Simulation summary

YGe<sub>3</sub> [Cmcm], -1% (001) biaxial strain by DFT (PBEsol) -> mean atomic volume 19.8 Å^3/atom
SrAl2HfO6 [P4/mmm] by DFT (PBEsol) -> effective mass of electrons 0.55 mₑ
tetragonal NbRu by r2SCAN meta-GGA -> DOS near E<sub>F</sub> (about ±0.2 eV) 1.111 states/eV per atom, mean carrier speed at the Fermi energy 4.809 10⁵ m/s, ΔE relative to the CsCl-type structure -26.52 meV atom⁻¹
YTaO<sub>4</sub> [Pbcn] by DFT (PBE) -> effective mass of electrons 1.06 mₑ
PtNi<sub>3</sub>Si<sub>4</sub> [P4mm] by DFT (PBEsol) -> DOS near E<sub>F</sub> (about ±0.2 eV) 0.297 states/eV per atom
CuBiO<sub>2</sub> [Immm], ε<sub>biax</sub> = -2.25% in the (010) plane, all other strains zero by vdW-DF-C09 -> effective mass of electrons 0.31 mₑ
β-Cu<sub>2</sub>P<sub>2</sub>O<sub>7</sub>, -0.5% (100) biaxial strain by DFT (PBEsol) (remark: not the ground state) -> a-axis length 6.980 Å, cell length b 8.085 Å, c 4.564 Å, crystallographic density D<sub>x</sub> 4.131 g/cm^3, mean nearest-neighbor separation 1.602 Å, minimum first-shell distance around Cu 1.908 Å; vs experiment: unstrained Cu2P2O7 (C2/c): density 4.15 g/cm³
GdAg<sub>3</sub>Br<sub>6</sub> [R-3] by PBE+U -> formation energy from the elements -1.25 eV/atom
ScAlO3 [Cm] by r2SCAN meta-GGA -> formation energy from the elements -3.44 eV/atom
MnFe4Ni11 [Cm] by SevenNet-0 (machine-learned potential) -> mean atomic volume 11.1 Å^3/atom
TaNbO<sub>5</sub> [Pmc2<sub>1</sub>], under uniaxial strain of +0.75% in the [010] direction by HSE06@PBE -> calculated bandgap energy 4.54 eV
Hf<sub>5</sub>Zr<sub>2</sub>C<sub>7</sub> [C2/m] by PET-OMAD-S (machine-learned potential) (remark: without LO-TO splitting) -> highest optical phonon frequency at Γ 657 1/cm
LuLiH<sub>2</sub>F<sub>2</sub> [R3m] by SevenNet-l3i5+D3(BJ) (machine-learned potential) (remark: without LO-TO splitting) -> highest optical phonon frequency at Γ 1346 1/cm
CaAl<sub>2</sub>SnO<sub>6</sub> [R32], 10 GPa by vdW-DF-cx (remark: doubtful) -> direction-averaged hole mass m<sub>h</sub> (harmonic mean) 1.903 mₑ
Ni<sub>2</sub>Cu<sub>9</sub>As<sub>3</sub> [Amm2] by DFT (PBE) -> magnetic moment per atom 0.00 μ_B/atom
LiNbS<sub>3</sub> [R-3], under uniaxial strain of -1.5% in the [1-100] direction by DFT (PBEsol) -> direction-averaged hole mass m<sub>h</sub> (harmonic mean) 0.695 mₑ, E<sub>strained</sub> − E<sub>unstrained</sub> 1.037 meV atom⁻¹, applied uniaxial stress (σ > 0 for tension) -1.095 GPa